## tetragonal CuBe<sub>2</sub>AlTe<sub>4</sub> in I-4
HSE results
calculated minimum direct energy gap: 2.40 eV

## monoclinic Al<sub>3</sub>SbI<sub>6</sub> in P2<sub>1</sub>
HSE results
calculated minimum direct energy gap: 3.36 eV

## tetragonal Tl<sub>2</sub>MgO<sub>4</sub> in P4<sub>1</sub>22
HSE results
calculated minimum direct energy gap: 1.10 eV

## Sc2W3O12 in R-3c
HSE results
calculated minimum direct energy gap: 5.81 eV
calculated E<sub>g</sub> (with SOC): 5.72 eV